DFT (r2SCAN) predicts that tantalum atom replacing aluminum at the Σ3 [1-10](111) symmetric tilt grain boundary in RuAl of CsCl type (substituting on the most compressed Al site, one solute atom per 0.62 nm²) (remark: not checked against measurements) has a segregation energy from a substitutional site in bulk RuAl (negative if bound) of 0.62 eV. DFT (r2SCAN) predicts that substitutional Cu on Al sites at the RuAl(110)/3C-SiC(111) interface (Si-terminated SiC) (substituting for Al 1.4 Å from the interface plane, one solute atom per 1.64 nm², matched at 13:20 surface cells, rotated by 16.1°, SiC strained by 0.8% and -1.3%) (remark: not checked against measurements; an idealized interface, with no sites tried inside the SiC; the host has moments that may be an artifact) has a segregation energy from a substitutional site in bulk RuAl (negative if bound) of -0.91 eV. DFT (r2SCAN) predicts that W replacing Al at the coincidence heterointerface of RuAl(110) and the Ti-terminated (111) face of TiN (one solute atom per 1.64 nm², matched at 13:21 surface cells, rotated by 11.3°, TiN strained by 1.7% and -1.2%) (remark: not checked against measurements; an idealized interface, with no sites tried inside the TiN) has a segregation energy from a substitutional site in bulk RuAl (negative if bound) (most stable site) of 0.13 eV. DFT (r2SCAN) predicts that Mn replacing Ru at the coincidence interface between RuAl(110) and Ti(0001) (one solute atom per 1.26 nm², matched at 10:18 surface cells, rotated by 5.3°, Ti strained by -2.2% and -4.2%) (remark: not checked against measurements; an idealized interface, with no sites tried inside the Ti) has a segregation energy from a substitutional site in bulk RuAl (negative if bound) (most stable site) of 0.12 eV.